Simulation summary

1. α-Cu3V2O8: r2SCAN+rVV10 largest local spin magnetic moment μ_spin 0.688 μB
2. ScTiCo2 (P4/mmm): DFT-LDA total magnetic moment per atom 0.00 Bohr magnetons per atom
3. CuZnAs (F-43m): r2SCAN meta-GGA unit cell dimension a 5.760 Å [experiment: a = 5.872 Å (cubic)]
4. Y5Bi4S (I4/m): DFT (PBEsol) density of electronic states g(E) within roughly 0.2 eV on either side of the Fermi level 0.261 states/eV per atom, Hill shear modulus 36.79 GPa, Hill-averaged Young's modulus 92.71 GPa, elastic stiffness constant C11 143.2 GPa, elastic stiffness constant C12 37.05 GPa, elastic stiffness constant C13 16.20 GPa
5. Y8ZnTe4Se3 (R-3m), neutral Te vacancy (V_Te) (site 1 of 2), 32-atom simulation cell: r2SCAN meta-GGA average outward displacement of the defect's nearest neighbors -0.049 Å, maximum atomic displacement in the host lattice 0.065 Å
6. Ir3Rh2 (I4/mmm), neutral Rh vacancy (V_Rh), Rh-rich limit, 25-atom supercell: HSE06 hybrid DFT (remark: doubtful: it includes the strain energy of another functional's geometry) formation energy 2.31 eV
7. Hf2AlSi2 (Immm), (1 0 0) facet, 7.7 Å thick film: DFT-LDA density of electronic states g(E) within roughly 0.2 eV on either side of the Fermi level 0.601 states/eV per atom
8. C49 HfGe2, (1 0 0) facet, 7.6 Å thick film: PET-OMat-S (machine-learned potential) surface energy per unit area 1.47 J m-2
9. Ca2TeCl2 (P-3m1), (11-20) facet, 9.0 Å thick film: SCAN (remark: doubtful: it includes the strain energy of another functional's geometry) surface energy per unit area 0.48 J m-2
10. NbMnIrAl (F-43m), (1 1 0) facet, 10.7 Å thick film: HISS largest local spin magnetic moment μ_spin 4.341 μB
11. Ru2PtAl3, thin film exposing the (101) face, ~11 Å thick ({310} of the parent cubic lattice), outermost Al replaced by Ge: DFT (PBEsol) workfunction 4.43 eV
12. MnFe2Pt2Ni (P4/mmm): r2SCAN meta-GGA (remark: not the ground state) total magnetic moment per atom 1.90 Bohr magnetons per atom